With r²SCAN+rVV10//rev-vdW-DF2, we obtain for the decomposition of chemisorbed or physisorbed SiClI₃ to surface-bound SiI₃ and Cl on Co/Si-terminated CoSi₂(110) (remark: the same calculation in rev-vdW-DF2 missed its lab check; a lower path, on which other bonds change too, may exist) an ETS − EIS, with the adsorbed reactant as initial state of 0.73 eV and an apparent activation energy relative to the gas-phase reactant of -0.51 eV.

Calculations on the reaction Ru(CH2CHCHCH2)(PhEt)* → Ru(CH2CHCHCH2)* + PhEt* on Ru(0001) precovered with 1.3 PhEt per nm² (1.59 nm² cell, PhEt: ethylbenzene) with r²SCAN+rVV10//rev-vdW-DF2 (remark: the same calculation in rev-vdW-DF2 missed its lab check on clean surfaces' barriers; an adsorbate's ring lies on the surface, and has nearly left its metal; an earlier saddle may be higher) yield an ETS − EIS, with the adsorbed reactant as initial state of 0.17 eV.

Calculations on CH₃OH* → CH₃O* + H* on EtCp-precovered Mo(110) (2.3 EtCp/nm²) (slab area 1.75 × 10⁻¹⁴ cm² per cell) with rev-vdW-DF2 (remark: this method missed its lab check on clean surfaces' barriers) yield an ETS − EIS, with the adsorbed reactant as initial state of 0.38 eV, a reverse reaction barrier with respect to separately adsorbed products of 1.87 eV and an apparent activation energy relative to the gas-phase reactant of -0.10 eV.

Calculations on the reaction CH2NC* → CH2* + CN* on Si-terminated Mo5Si3(110) with optB88-vdW//rev-vdW-DF2 (remark: the same calculation in rev-vdW-DF2 missed its lab check) yield an ETS − EIS, with the adsorbed reactant as initial state of 1.15 eV.

Calculations on the elementary step AlHF₂* + * → AlF₂* + H* on NiAl(100) with Al termination with optB88-vdW//rev-vdW-DF2 (remark: the same calculation in rev-vdW-DF2 missed its lab check) yield an ETS − EIS, with the adsorbed reactant as initial state of 0.39 eV and an apparent activation energy relative to the gas-phase reactant of -2.18 eV.

With optB88-vdW//rev-vdW-DF2, we obtain for Al(C₂H₅)₃* dissociation to Al(C₂H₅)₂* and C₂H₅* on the Al-terminated Al₃Ta(110) surface at a precoverage of 5.0 I nm⁻² (slab area 1.4 × 10⁻¹⁴ cm² per cell) (remark: the same calculation in rev-vdW-DF2 missed its lab check on clean surfaces' barriers; an adsorbed state may be short-lived; the saddle has no imaginary mode on a rigid slab) an ETS − EIS, with the adsorbed reactant as initial state of 0.08 eV.

With rev-vdW-DF2, we obtain for the reaction CH2OH* → CH2* + OH* on Al-terminated D023-ZrAl3(110) (remark: this method missed its lab check) an ETS − EIS, with the adsorbed reactant as initial state of 0.74 eV.

With RPBE//rev-vdW-DF2, we obtain for the reaction SiH3CH3* → SiH2CH3* + H* on Si/Ti-terminated C54-TiSi2(131) (axes a < b < c) an ETS − EIS, with the adsorbed reactant as initial state of 0.08 eV and an apparent activation energy relative to the gas-phase reactant of -0.31 eV.